Simulation summary

At the DFT (r2SCAN) level, tetragonal ZrO<sub>2</sub> (P42/nmc) whose cation sites are 6.25% Y and 6.25% Sc and whose O sites are 3.12% vacant for charge compensation (relaxed lattice parameters and positions (zero stress), one Zr<sub>28</sub>Y<sub>2</sub>Sc<sub>2</sub>O<sub>62</sub> SQS, no configurational averaging) (remark: not checked against measurements) shows a calculated band gap (counting any defect levels) of 4.43 eV.
At the rev-vdW-DF2//r2SCAN+rVV10 level, the reaction Hf(NMe2)4 → Hf(NMe2)3* + NMe2* (dissociative adsorption) on unpassivated monoclinic HfO<sub>2</sub>(-111) surface (periodic surface cell, 1.31 nm²) (remark: not checked against measurements) shows an adsorption energy before reaction (negative if bound) of -3.16 eV and a product energy referenced to the separated reactants, at the energetically preferred site found of -3.45 eV.
According to HSE06-D3(BJ)//r2SCAN+rVV10, a neutral Si atom on P's site in H-capped InP(001)-2×2 (every dimer bearing a single H, lateral cell area of 1.39 nm²) (remark: r2SCAN+rVV10 missed its lab check; its electronic state is in doubt) has a segregation energy from the ninth atomic layer to the top atomic layer (a covered site) (negative if favourable) of -1.06 eV, a segregation energy from the ninth atomic layer to the top atomic layer (a threefold site next to one anion) (negative if favourable) of -1.02 eV, a segregation energy from the ninth atomic layer to the third atomic layer (negative if favourable) of -0.68 eV, a segregation energy from the ninth atomic layer to the fifth atomic layer (negative if favourable) of -0.07 eV and a segregation energy from the ninth atomic layer to the seventh atomic layer (negative if favourable) of -0.08 eV.
At the DFT (r2SCAN) level, the point defect Ca<sub>i</sub> in diamond cubic Si [#227] (most stable geometry for each charge state) shows a (2+/+) level relative to the valence band maximum of 0.58 eV, a linear pressure coefficient of ε(+2/+1) − E<sub>VBM</sub> of -18 meV/GPa and a shift per unit pressure of the (+2/+1) trap depth measured from the conduction band edge, E<sub>C</sub> − E<sub>T</sub> of 0 meV/GPa.
According to scalar-relativistic PBE0, a single gas-phase pair of neutral Zn and Tc atoms (energies in the center-of-mass system, collision at zero impact parameter, lowest state found) (remark: not checked against measurements) has an internuclear separation at closest approach for E = 1000 eV of 0.610 Å and an internuclear separation at closest approach for E = 3000 eV of 0.4354 Å.
At the transition-state theory on HSE06-D3(BJ)//r2SCAN+rVV10 level, WF6 adsorbed on a full inhibitor layer of acetylacetone (enol) (bound by Hacac + NH2* → C5H7O2* + NH3; 3.4 per nm²), less one molecule per cell, on amorphous Si3N4 with 4.3 NH2 and 4.3 NH per nm² (1.16 nm² cell, gas at 10 Pa) (remark: not checked against measurements; one patch of a glass that a learned potential made; the slab has a lower form; with estimated vibrations) shows a log10 of the equilibrium fractional coverage by the intact molecule at 400 °C, ignoring reactions of -9.4.
At the RPBE ΔSCF on r2SCAN+rVV10 geometries level, an O atom (in OS; bonded to S, and to Ru of the surface) of reacted SOCl2 (split into OS (on Ru) and 2 × Cl (on Ru)) on bare Ru(0001) (coverage 0.99 per nm²) (remark: other products may be lower) shows an O 1s core-level binding energy relative to E<sub>F</sub> (calibrated against one experimental peak) of 529.84 eV.
According to optB88-vdW//rev-vdW-DF2, cyclo[C(CH2CH3)(SiH)CHCHCHCH] adsorbed on Ni-terminated δ-Ni2Si(100) (axes b < a < c) (remark: the same calculation in rev-vdW-DF2 missed its lab check) has a formation energy referenced to gas-phase CH<sub>4</sub>, SiH<sub>4</sub> and H<sub>2</sub> of 4.81 eV.
At the r2SCAN-D4//ωB97X-D3(BJ) level, the BiBr<sub>2</sub> + Br⁻ channel of DEA to gaseous BiBr<sub>3</sub> (remark: not checked against measurements) shows an E<sub>th</sub> (thermochemical, 0 K) of -0.70 eV.
According to r2SCAN+rVV10//rev-vdW-DF2, Ta(NH<sub>2</sub>)Br<sub>3</sub>/ε-TaN(10-11) (N-terminated surface) (remark: the same calculation in rev-vdW-DF2 missed its lab check; some starts fell apart, so it may be short-lived) has a formation energy w.r.t. Ta(s) + HBr(g) + NH<sub>3</sub>(g) + H<sub>2</sub>(g) of -7.88 eV.
According to r2SCAN+rVV10, the band of the Si-O stretch of OH bonded to Si (mixed with the motion of the slab's own bonds; the lower in wavenumber of 2 such; one mode per cell) at the reacting site before the step O-H* + O-SiH3* → (O)2SiH2* + H2 (earlier: SiH3(NiPr2) binds at O-H and loses NiPr2 as HNiPr2) on amorphous SiO<sub>2</sub> surface with 4.1 OH groups per nm² (supercell cross-section 1.5 nm²) (remark: one small patch, and a learned potential made the glass) has a mean bond distance of the stretching bonds of 1.629 Å, a Cartesian spring constant between the bonded atoms along the internuclear axis of 26.1 eV/Å² and a weight of the assigned motion in the band of 73 %.
According to r2SCAN-D4//PBE0-D3(BJ), the gas-phase reaction AsH2(NEt2) → AsH + HNEt2 (remark: not checked against measurements) has an enthalpy of reaction at 298 K of 116.7 kJ/mol.
According to rev-vdW-DF2 on r2SCAN+rVV10 geometries, the reaction Si-N + H2 → Si-H + H-N of one molecule with one Si-N bond in Si<sub>52</sub>N<sub>56</sub>H<sub>16</sub> supercell representing Si-rich amorphous SiN:H with 13 at% H (lowest located in a site search for this bond type) (remark: the same calculation in r2SCAN+rVV10 missed its lab check on reaction energies; the glass is a bond-switching model) has an overall reaction energy from the free gas molecule and guest-free glass to the product (negative if downhill) of -0.52 eV.
According to transition-state theory on rev-vdW-DF2//r2SCAN+rVV10, the reaction Hf(NMe2)4 → C8H23HfN4* + H* (by C-H scission; Hf(NMe2)4 = tetrakis(dimethylamido)hafnium) at a full inhibitor layer of hexafluoroacetylacetone (enol) (bound by Hhfac → C5HO2F6* + ½ H2; 2.7 per nm²), less one molecule per cell, on bare (111) face of copper (10 Pa gas pressure, 1.48 nm² cell) (remark: not checked against measurements; a product has no bond to the surface, and might desorb; an unconfirmed saddle; the inhibitors move aside, over an unknown barrier; with estimated vibrations) has a log10 of the reverse rate constant in s⁻¹ at 250 °C of 8.8.
According to ωB97M-V//ωB97X-D3(BJ), the gas-phase ion-pair formation e⁻ + HSO2 → S(O)H⁺ + O⁻ + e⁻ (remark: not checked against measurements) has an E<sub>th</sub> (thermochemical, 0 K) of 12.24 eV.
According to DFT (r2SCAN), an In atom (bonded to 6 O; 2.67 Å from the defect) at interstitial H (charge +1; as a hydroxyl; nearest metals In at 2.5 Å, In at 2.7 Å, Ga at 3.0 Å, In at 3.2 Å and In at 3.3 Å) in amorphous oxide with a metal composition of In:Ga:Zn = 1:4:1 (remark: not checked against measurements; a learned potential made the glass; without the cell's charged background, about 0.2 eV higher per unit of positive charge; with the core hole its sign may differ) has an initial-state chemical shift of the In 1s binding energy from its mean in the defect-free film of -0.06 eV and a ΔE<sub>B</sub>(In 1s, initial state) with respect to the same site in the defect-free cell of 0.23 eV.
According to LAK on r2SCAN geometries, an O atom (bonded to 1 In, 1 Ga and 1 Zn; 2.60 Å from the defect) at interstitial H (charge -1; as H on metal; nearest metals Zn at 1.7 Å, Ga at 1.7 Å, Ga at 3.1 Å, In at 3.4 Å and In at 3.4 Å) in InGaZnO<sub>4</sub> in the amorphous phase (remark: such values missed their lab check; a learned potential made the glass; usually not the lowest form at this charge; includes a lasting rearrangement of the glass) has a C_Q(¹⁷O) of 4.50 MHz.
According to ωB97M-V//ωB97X-D3(BJ), the GaCl⁺ + NH<sub>2</sub>⁻ channel in the electron-impact ion-pair dissociation of gas-phase GaCl(NH<sub>2</sub>) (remark: not checked against measurements) has an E<sub>th</sub> (thermochemical, 0 K) of 10.55 eV.
According to HSE06 on r2SCAN+rVV10 geometries, a parallel bilayer of BN in Ab Bc stacking (under a vertical pressure of 0.5 GPa, sites lettered from the bottom, anions in capitals) (remark: not checked against measurements) has an average electrostatic potential at the top-layer atoms relative to the bottom-layer atoms of 120.2 mV.
At the transition-state theory on r2SCAN+rVV10 level, the reaction MoOF4 → MoOF3* + F* on hydroxylated monoclinic ZrO<sub>2</sub> (-111) surface with a bridging OH density of 4.5 nm⁻² (10 Pa gas pressure, 1.33 nm² cell) (remark: this method missed its lab check on sticking probabilities; includes a rearrangement of the surface; with estimated vibrations) shows a log10(ν / s⁻¹) of the reaction out of the adsorbed state at 250 °C of 12.9 and a log10 of the surface reaction rate constant relative to the adsorbed state, k in s⁻¹, T = 250 °C of -0.7.
According to ωB97X-D3(BJ), gaseous Mo(CO)4(PF3)⁺ (doublet, cation of: tetracarbonyl(trifluorophosphine)molybdenum) has a highest Hirshfeld spin population on one carbonyl ligand of 0.11 and a Hirshfeld spin population on the trifluorophosphine ligand of 0.03.
According to PBEsol ΔSCF on r2SCAN+rVV10 geometries, a Ti atom (bonded to 12 C) of gaseous bis(cyclopentadienyl)dimethyltitanium (TiCp2Me2) (isolated gas-phase molecule) (remark: its calibration, in a metal, may not carry over; less sure for a transition metal in a compound) has a Ti 2p3/2 XPS binding energy on the vacuum scale with single-line experimental calibration of 460.99 eV.
According to RPBE-D3//r2SCAN+rVV10, SiMe3Cl adsorbed on bare α-Al2O3(0001) (coverage 0.73 per nm², reacted: split into SiC3H9 (on O) and Cl (on Al), 1 Si-Cl bond opened) (remark: not checked against measurements; other products may be lower) has a reactive adsorption energy from the gas (negative if exothermic) of -1.94 eV.
At the r2SCAN on r2SCAN+rVV10 geometries level, a free-standing (111) slab of nonpolar orthorhombic (Pbcn) Hf<sub>0.5</sub>Zr<sub>0.5</sub>O<sub>2</sub> with 5 cation layers (indexing cell: 4.9 × 5.7 × 5.2 Å, cation order: alternating Hf/Zr planes, adsorbates: none) (remark: not checked against measurements; it may have no barrier to the lower form; only metastable) shows a surface formation energy (mean of both faces) of 1.40 J m⁻², a relative energy with the bulk monoclinic (P21/c) phase set to zero of 530.5 meV per cation and an absolute electrostatic potential energy difference between the vacuum regions on either side of the slab of 0.16 eV.
At the rev-vdW-DF2 level, CH2CN adsorbed on Mo(110) shows a closest C(ads)–Mo(surf) contact of 2.17 Å, a closest N(ads)–Mo(surf) contact of 2.06 Å, a maximum C–H bond distance in the adsorbate of 1.10 Å, a d(C–C) in the adsorbate of 1.44 Å and an internal C-N bond length of the adsorbate of 1.39 Å.
At the HSE06 on r2SCAN geometries level, a Zn atom (bonded to 4 O; 2.64 Å from the defect) (the higher in coupling of 2 such) at interstitial H (charge +1; as a hydroxyl; nearest metals Zn at 2.5 Å, Zn at 2.5 Å, Zn at 2.6 Å, Zn at 2.6 Å and Zn at 2.6 Å) in amorphous In-Zn-O with In:Zn = 1:3 (remark: such values missed their lab check; a learned potential made the glass; includes a lasting rearrangement of the glass) shows a ⁶⁷Zn quadrupolar coupling constant C_Q of 19.2 MHz.
According to r2SCAN+rVV10, the reaction Si-O + H2 → Si-H + H-O of one molecule with one Si-O bond in amorphous Si2N2O (at one 1.68 Å bond picked for a low product, with the attacked Si bonded to 3 O and 1 N, and the leaving O to 2 Si at an angle of 89° to the bond) (remark: a learned potential made the glass; other bonds change too) has a ΔZPE of reaction (vs. free molecule + bare glass) of 0.27 eV.
At the RPBE on r2SCAN geometries level, interstitial Mo in amorphous Ti<sub>38</sub>B<sub>25</sub>N<sub>37</sub> (initially placed in the largest voids and relaxed, averaged over sites) (remark: not checked against measurements; a learned potential made the glass; the glass settled further at some sites) shows a heat of solution relative to bulk Mo of 0.46 eV.
At the B2GP-PLYP-D3(BJ)//ωB97X-D3(BJ) level, the gas-phase dissociative electron attachment e⁻ + Mo(CO)2 → Mo(CO)⁻ + CO (remark: not checked against measurements; a ground state's spin is unsure) shows an E<sub>th</sub> (thermochemical, 0 K) of 1.38 eV.
According to PBEsol ΔSCF on HSE06 geometries, a Si atom (bonded to 1 N at 1.88 Å and 2 C at 2.03 to 2.05 Å; 0.0 Å from the defect's centre; 0.4 Å into the 4H-SiC from the interface) at a Si dangling bond (backed by two C and one N) (charge -1; 0.4 Å into the 4H-SiC from the interface) in a stack of nitrided SiO2 on 4H-SiC(11-20) (remark: atoms' shifts narrowly missed their lab check; one small model of the interface; the frozen core made Si's shifts 12% too large in test molecules) has a ΔBE(Si 2p) vs. the interior average of defect-free 4H-SiC of -1.50 eV, a ΔE<sub>init</sub>(Si 2p) relative to the mean binding energy inside defect-free 4H-SiC of -1.60 eV and a Si 2p CLS, final-state part (ref. mean line inside defect-free 4H-SiC) of 0.10 eV.
At the r2SCAN+rVV10 level, a free-standing (101) film of 6 cation layers cut from tetragonal (P42/nmc) Hf0.5Zr0.5O2 (indexed on a 3.6 × 3.6 × 5.2 Å cell, Hf and Zr in alternate planes, bare, doped with 1 Si for Hf per 45 Å² cell, dopants in the second cation layer) (remark: not checked against measurements) shows an energy of solution of silicon from α-cristobalite, releasing monoclinic HfO<sub>2</sub> of 0.685 eV per Si and a vacuum-level step change ΔΔE_vac (doped minus undoped, dopant side minus opposite side) of 0.18 eV.
According to r2SCAN-D4//ωB97X-D3(BJ), the gas-phase dissociative ionization e⁻ + SnCl3(acac) → SnCl3⁺ + acac + 2 e⁻ (acac: acetylacetonato) (remark: not checked against measurements) has an E<sub>th</sub> (thermochemical, 0 K) of 11.77 eV.